DFT results

According to AM05, Mo1 Ta1 Ti1 (P3m1) (lattice parameters set to TaWMo values) has a calculated energy gap of 0.00 eV.